Computed values

Within r²SCAN, orthorhombic Al₁₀Cu₂La (Fmmm, orthorhombic) is found to have an EFG tensor eigenvalue Vzz for La of 1.09 ×10²¹ V/m², a ηQ(La) of 0.41, a magnitude of e²qQ/h at the La site of 5.41 MHz, a highest NQR transition frequency for La of 1.14 MHz, an EFG tensor eigenvalue Vzz for Cu of -1.84 ×10²¹ V/m² and a ηQ(Cu) of 0.13.

monoclinic Sn₂RuSc₂ (C2/m, monoclinic) was studied in r²SCAN, where its EFG tensor eigenvalue Vzz for Ru equals 6.46 ×10²¹ V/m², its ηQ(Ru) equals 0.00, its magnitude of e²qQ/h at the Ru site equals 71.8 MHz and its highest NQR transition frequency for Ru equals 21.5 MHz.